First-principles data

Crystal & Space group & Case & Functional & Remark & Result \\
\hline
PtPdZn & I4mm & - & PET-OMat-S (machine-learned potential) & - & minimum optical phonon frequency ω$_{min}$ at the Γ point (imaginary modes negative) 102.8 cm⁻¹ \\
Ba$_{2}$MnTeO$_{6}$ & Fm$\bar{3}$m, cubic & -1.5% biaxial strain in the (001) plane & DFT (r2SCAN) & not the ground state & minimum optical phonon frequency ω$_{min}$ at the Γ point (imaginary modes negative) 99.81 cm⁻¹ \\
LiAuO$_{2}$ & Cmcm, orthorhombic & - & PET-OMat-S (machine-learned potential) & - & minimum optical phonon frequency ω$_{min}$ at the Γ point (imaginary modes negative) -178.5 cm⁻¹ \\
CsRbCa2Sb2 & P4mm & - & BLYP & - & minimum optical phonon frequency ω$_{min}$ at the Γ point (imaginary modes negative) 38.50 cm⁻¹; ⟨ε$_{∞}$⟩ 6.059; zero-frequency electronic refractive index (directional average) 2.462; optical anisotropy Δn (n$_{e}$ − n$_{o}$) -0.168 \\
Ta$_{2}$PtAl$_{3}$ & P6$_{3}$/mmc, hexagonal & - & hybrid DFT (HSE06) & - & minimum optical phonon frequency ω$_{min}$ at the Γ point (imaginary modes negative) 84.40 cm⁻¹ \\
Cu$_{2}$ZnBr$_{4}$ & P$\bar{4}$2m, tetragonal & at 1.5 GPa & GFN1-xTB (tight binding) & - & minimum optical phonon frequency ω$_{min}$ at the Γ point (imaginary modes negative) 53.67 cm⁻¹ \\
Zr$_{2}$Nb$_{2}$CN & P2/m, monoclinic & - & SevenNet-0 (machine-learned potential) & - & minimum optical phonon frequency ω$_{min}$ at the Γ point (imaginary modes negative) 128.3 cm⁻¹ \\
TiTaCu & P4/nmm & at 3 GPa & SevenNet-l3i5 (machine-learned potential) & - & minimum optical phonon frequency ω$_{min}$ at the Γ point (imaginary modes negative) 85.02 cm⁻¹ \\
WC-type NbN & - & +3% shear strain between [11-20] and [1-100] & SevenNet-l3i5 (machine-learned potential) & - & minimum optical phonon frequency ω$_{min}$ at the Γ point (imaginary modes negative) 433.2 cm⁻¹ \\
TiNbGa6 & P4/mmm & - & DFT-PBEsol & - & minimum optical phonon frequency ω$_{min}$ at the Γ point (imaginary modes negative) 90.02 cm⁻¹; phonon-induced electrical resistivity parallel to the basal plane at 300 K 15.34 uOhm cm; 300 K lattice-scattering resistivity along c 19.03 uOhm cm; λ$_{ep}$ 0.132; average distance an electron travels between collisions at 300 K 16.95 nm \\
Al$_{2}$SiS & I$\bar{4}$2d, tetragonal & - & DFT (r2SCAN) & - & minimum optical phonon frequency ω$_{min}$ at the Γ point (imaginary modes negative) 128.6 cm⁻¹; average lattice thermal conductivity at 300 K 23.85 W/mK; κ$_{L}$ (⊥ c, 300 K) 24.07 W/mK; c-axis phonon thermal conductivity κ$_{ph}$ at T = 300 K 23.41 W/mK; direction-averaged lattice contribution to the thermal conductivity at 300 K with every element isotopically pure 24.02 W/mK \\
Zr$_{3}$S$_{2}$Se$_{4}$ & P$\bar{3}$m1, trigonal & -2% biaxial strain in the (0001) plane & r2SCAN+D3(BJ) & - & minimum optical phonon frequency ω$_{min}$ at the Γ point (imaginary modes negative) 21.95 cm⁻¹ \\
HgBe$_{4}$S$_{5}$ & I$\bar{4}$m2, tetragonal & -3% uniaxial strain along [110] & DFT-PBEsol & - & minimum optical phonon frequency ω$_{min}$ at the Γ point (imaginary modes negative) 29.09 cm⁻¹; ⟨ε$_{∞}$⟩ 6.299; zero-frequency electronic refractive index (directional average) 2.510 \\
Hf$_{2}$SnS$_{2}$Se$_{4}$ & P3m1, trigonal & +1.5% biaxial strain in the (0001) plane & PET-OMAD-S+D3(BJ) (machine-learned potential) & - & minimum optical phonon frequency ω$_{min}$ at the Γ point (imaginary modes negative) 24.15 cm⁻¹ \\
Ti$_{2}$CoAl$_{3}$ & R$\bar{3}$m, rhombohedral & at 2 GPa & DFT (r2SCAN) & - & minimum optical phonon frequency ω$_{min}$ at the Γ point (imaginary modes negative) 119.5 cm⁻¹ \\
chalcopyrite ZnGeSb2 & I-42d & - & PET-OMAD-S (machine-learned potential) & - & minimum optical phonon frequency ω$_{min}$ at the Γ point (imaginary modes negative) 50.45 cm⁻¹ \\